{"compound": "TiN(111), with a full layer of O in the places of the next N, after adsorbing 3.2 Cl per nm²", "system": "0.93 nm² cell", "method": "rev-vdW-DF2//r²SCAN+rVV10", "remark": "a rebuilt layer, which a real surface needn't reach", "vacuum level relative to the Fermi level [eV]": 5.95, "Φ(modified) − Φ(unmodified) [eV]": 0.14}
{"compound": "CoCl2 adsorbed on Co/Si-terminated CoSi(100)", "method": "rev-vdW-DF2", "remark": "this method missed its lab check on binding energies", "harmonic free energy of adsorption at 10 Pa and 200 °C [eV]": -2.58, "harmonic free energy of adsorption at 10 Pa and 300 °C [eV]": -2.30, "harmonic free energy of adsorption at 10 Pa and 400 °C [eV]": -2.02}
{"compound": "Si(111), with one H on each top Si atom, after adsorbing 5.2 H per nm²", "system": "removal of one surface atom as SiH4(g), 1.15 nm² cell", "method": "rev-vdW-DF2//r²SCAN+rVV10", "remark": "not checked against measurements; a rebuilt layer, which a real surface needn't reach; an upper bound", "E_rem, lowest value among the sites found, any ligands sourced from the surface [eV]": 2.45}
{"compound": "[WO₂F₄]²⁻ dianion in the aqueous phase", "system": "octahedral, singlet", "method": "ωB97M-V/SMD//B3LYP-D4 with 12 explicit outer waters", "net IAO charge on the outer-sphere waters [e]": -0.39}
{"compound": "amorphous HfO2 with 6.7 OH per nm², carrying the product of Ru(dmbd)(CO)3 → Ru(dmbd)(CO)2* + CO", "system": "reaction Ru(dmbd)(CO)2* + H2 → RuH(CO)2(dmbd·H)* (and then RuC8H12O2 leaves to the gas), 1.19 nm² cell", "method": "optB88-vdW//r²SCAN+rVV10", "remark": "not checked against measurements; one patch of a glass that a learned potential made; the precursor's own reaction is doubtful; the saddle may be that of another motion", "transition-state energy relative to the adsorbed state [eV]": 0.78, "transition-state energy referenced to the reactants at infinite separation [eV]": 0.68}
{"compound": "the gas-phase ion-pair formation e⁻ + GaMe2(CH2tBu) → GaMe(CH2tBu)⁺ + CH3⁻ + e⁻", "method": "PBE0-D3(BJ)//ωB97X-D3(BJ)", "remark": "not checked against measurements", "thermochemical threshold at 0 K [eV]": 8.76}
{"compound": "InGaZnO₄ in a low-density amorphous state at 5.24 g/cm³", "system": "Ga atom (neighbours O at 1.84, 1.88 and 1.88 Å; H at 1.63 Å; nearest metal In at 3.01 Å; 1.62 Å from the defect) at an O vacancy holding two H (charge +2; as one H on metal and a hydroxyl; the missing O was bonded to 1 In, 1 Ga and 1 Zn; nearest metals Ga at 1.6 Å, Zn at 2.0 Å, Zn at 3.0 Å, In at 3.0 Å and In at 3.6 Å)", "method": "LAK on r²SCAN geometries", "remark": "such values missed their lab check; a learned potential made the glass", "C_Q (e²qQ/h) of ⁷¹Ga [MHz]": 9.8, "asymmetry parameter of the nuclear quadrupole interaction": 0.78}
{"compound": "free-OH-terminated a-SiO₂ with 4.1 HF/nm² adsorbed (rearranged structure)", "system": "removal of one surface atom as H2O(g), 1.45 nm² cell", "method": "RPBE//r²SCAN+rVV10", "remark": "not checked against measurements; a rebuilt layer, which a real surface needn't reach; an upper bound; one patch of a glass that a learned potential made", "E_rem, lowest value among the sites found, any ligands sourced from the surface [eV]": 0.45}
{"compound": "hexagonal Pd₂Si", "space_group": "#189", "system": "Pd-on-Si antisite defect, the 2c Si site", "method": "PBEsol + dilute-defect thermodynamics", "remark": "not checked against measurements; the crystal distorts easily, so it may depend on the cell; a host atom left its site as it relaxed; may depend on the cell's size", "effective defect formation energy in the stoichiometric compound at low temperature [eV]": 1.69}
{"compound": "amorphous In-Ga-Zn oxide (In:Ga:Zn = 2:1:3)", "system": "H atom (neighbours Ga at 1.59 Å (which has 3 O), Zn at 1.81 Å (3 O), In at 2.39 Å (4 O); nearest O at 2.58 and 2.65 Å) at an O vacancy holding one H (charge -1; as H on metal; the missing O was bonded to 1 In, 1 Ga and 2 Zn; nearest metals In at 1.9 Å, Ga at 1.9 Å, Zn at 2.4 Å, Zn at 2.4 Å and Zn at 3.4 Å)", "method": "LAK on r²SCAN geometries", "remark": "such values missed their lab check, which had only other elements; a learned potential made the glass; it may ionize in a larger cell; metals trap two of the electrons, and in HSE06 such forms are almost never as stable as charge +1", "²H quadrupolar coupling constant (C_Q) [MHz]": 0.078, "asymmetry parameter of the nuclear quadrupole interaction": 0.39}
{"compound": "an isolated pair of neutral Rb and Ir atoms", "system": "lowest electronic state found, spin-unrestricted", "method": "scalar-relativistic LDA", "remark": "unlike r2SCAN's", "twice the total spin projection (2S_z) at 2 Å": 0.00}
{"compound": "two-atom system of uncharged Ne and Hf in free space", "system": "lowest electronic state found, relative to the separate atoms", "method": "scalar-relativistic PBE0", "remark": "not checked against measurements; lacks spin-orbit coupling, which matters here", "interaction energy ΔE_int at 0.8 Å [eV]": 190.9, "interaction energy ΔE_int at 0.9 Å [eV]": 118.1, "interaction energy ΔE_int at 1 Å [eV]": 75.56, "interaction energy ΔE_int at 1.1 Å [eV]": 48.99, "interaction energy ΔE_int at 1.2 Å [eV]": 31.76, "interaction energy ΔE_int at 1.3 Å [eV]": 20.52}
{"compound": "gaseous CF2=CH", "system": "name: 2,2-difluorovinyl radical", "method": "ωB97M-V without VV10//ωB97X-D3(BJ)", "remark": "not checked against measurements", "orientationally averaged static electronic polarizability [Å3]": 4.09}
{"compound": "β-SiC", "system": "Fe on the C site, neutral, Fe relaxed off the site, like an interstitial beside a vacancy", "method": "PBEsol", "remark": "from a small supercell, whose images affect the defect strongly; rough, as a distortion around the defect is nearly unstable", "Fe–Si bond-stretching force constant k (3 closest Si among the neighbours of Fe and of its original site) [eV/Å²]": 12.4, "Fe–C bond-stretching force constant k (3 closest C among the neighbours of Fe and of its original site) [eV/Å²]": 4.7, "k_stretch(Fe–Si) for the 4th closest Si to Fe among those adjacent to it or to its initial site [eV/Å²]": -4.2}
{"compound": "the reaction SiBrCH3* → CH3* + SiBr* on Si-terminated tetragonal WSi2(112)", "method": "RPBE//rev-vdW-DF2", "remark": "not checked against measurements", "reaction energy with each species adsorbed separately [eV]": -0.27}
{"compound": "wurtzite GaN", "space_group": "#186", "system": "Cu interstitial, charge +1", "method": "r2SCAN", "on-site spring constant k_min of copper in the most compliant direction [eV/Å²]": 6.2, "intermediate principal value of the onsite force-constant tensor Φii of the copper atom [eV/Å²]": 11.1, "on-site force constant of Cu along the stiffest direction [eV/Å²]": 11.1}